titanium indium nitride (Ti₂InN) (space group No. 194), (112̄0) face, 4.6 Å film / PBEsol / density of states within about 0.2 eV of the Fermi level 0.513 states/eV per atom
uranium rhodium germanide (URh₂Ge₂) (space group No. 129), (100) face, 4.1 Å film / PBEsol (remark: not the ground state) / density of states within about 0.2 eV of the Fermi level 1.421 states/eV per atom / spin polarisation near the Fermi level 61.21 % / largest spin moment on one atom 1.497 μB
GdRu2B2 (space group Fddd), (010) surface, 8.9 Å film / PBEsol / density of states within about 0.2 eV of the Fermi level 0.589 states/eV per atom / spin polarisation near the Fermi level -0.01 % / largest spin moment on one atom 6.936 μB
Pd3InSn2 (space group Cmcm), (110) surface, 12.2 Å film / HISS / density of states within about 0.2 eV of the Fermi level 0.383 states/eV per atom
Mg2IrZn2 (space group C2/c), (001) surface, 9.9 Å film / HSE06 / density of states within about 0.2 eV of the Fermi level 0.267 states/eV per atom
BaPdIn intermetallic (space group No. 198), (110) face, 10.1 Å film / r2SCAN+SOC / density of states within about 0.2 eV of the Fermi level 0.642 states/eV per atom
PtAu₃ intermetallic (space group No. 187), (112̄0) face, 8.4 Å film / PBEsol (remark: doubtful) / density of states within about 0.2 eV of the Fermi level 0.440 states/eV per atom
(010)-oriented Au₃GeSb surface (space group No. 2), 12.4 Å film / PBEsol+D3(BJ) / density of states within about 0.2 eV of the Fermi level 0.379 states/eV per atom